Simulation summary

crystal, symmetry, functional, plasma frequency [eV], rms Fermi velocity ⟨v_F²⟩^(1/2) [×10⁵ m/s], electrical resistivity times electron MFP [×10⁻¹⁶ Ω m²], "ωp,min [eV]", "ωp,max [eV]", ρλ along the most favorable axis [×10⁻¹⁶ Ω m²]
Li3MnPtO6, C2, r2SCAN, 0.56, 1.04, 169, 0.51, 0.65, 130
V6CrFe2, P-3m1, r2SCAN, 3.90, 3.06, 10.9, 3.75, 3.97, 10.5
V4Mn5Fe, P4/mmm, r2SCAN, 3.29, 2.85, 15.4, 2.51, 3.62, 12.0
W3FeB3, Cmcm, r2SCAN, 4.00, 4.18, 14.0, 3.61, 4.26, 12.7
copper(II) selenide, P6_3mc, r2SCAN, 4.96, 5.10, 10.4, 4.76, 5.05, 9.83
VNi3Pd2, Cmmm, r2SCAN, 3.58, 2.68, 11.7, 2.93, 3.96, 9.73
Y2Co2Al, Cmmm, r2SCAN, 2.97, 3.85, 22.7, 2.30, 3.78, 15.3
Pd9InAl2, P4/mmm, r2SCAN, 5.00, 4.47, 10.6, 4.81, 5.09, 10.2
W6Mo5Cr, P-1, r2SCAN, 6.79, 7.45, 8.47, 6.46, 7.01, 7.86
Fe3NiAs4, Pm, r2SCAN, 2.14, 3.34, 39.7, 1.82, 2.37, 33.7
IrAg2Ga8, C2/m, r2SCAN, 4.85, 8.16, 18.0, 3.66, 6.02, 12.4
BaFe2P4, I4/mmm, r2SCAN, 2.72, 2.66, 21.2, 2.55, 2.81, 19.2